{"formula": "Cu3Si(101) surface", "sg": "I4/mmm, tetragonal", "case": "top layer a half-occupied layer of Cu, then Cu, Cu and Si", "xc": "r2SCAN meta-GGA", "out-of-plane displacement of outer copper atoms (positive away from the slab centre) [Å]": -0.58}
{"formula": "Al2Te5", "sg": "C2/m, monoclinic", "case": "selenium substituting for tellurium (Se_Te), 4i site at (0.18, 0, 0.61), under the growth conditions most favorable for the defect", "xc": "r2SCAN+rVV10 with HSE06 band edges", "defect formation energy of the +2 charge state for E_F at the valence band edge [eV]": 0.67, "defect formation energy of the 0 charge state for E_F at the valence band edge [eV]": 0.13}
{"formula": "Ba3Hf2O7", "sg": "I4/mmm, tetragonal", "case": "potassium substituting for barium (K_Ba), atomic position 4e: 0, 0, 0.19", "xc": "r2SCAN with HSE06 band edges", "unpaired-electron count n_unp at a net charge of +1": 0.00, "unpaired-electron count n_unp at a net charge of 0": 1, "unpaired-electron count n_unp at a net charge of -1": 0.00}
{"formula": "Sc4C3", "sg": "I-43d, cubic", "case": "lithium interstitial defect (Li_i)", "xc": "r2SCAN with HSE06 band edges", "donor level (+1/0) above E_v [eV]": 1.01, "donor ionization energy (+1/0) [eV]": 0.00}